DFT results

r2SCAN+D4 predicts that CdPSeS2 (space group C2/m) (remark: doubtful: it includes the strain energy of another functional's geometry) has a heat of formation of -0.54 eV atom⁻¹.
HSE06 predicts that LaAlTa$_{2}$O$_{8}$ (space group Cmmm, no. 65) has a theoretical direct band gap of 4.233 eV.
HSE06 gives Mg$_{2}$TeF$_{2}$ (space group I4/mmm, no. 139) (remark: doubtful: it includes the strain energy of another functional's geometry) a heat of formation of -2.35 eV atom⁻¹.
DD-r2SCANH+SOC predicts that K$_{2}$TaNbO$_{6}$ (space group Imm2, no. 44) (-2% biaxial strain in the (010) plane) (remark: doubtful: the cell's symmetry or starting geometry may have kept it from a lower structure) has a theoretical direct band gap of 3.688 eV.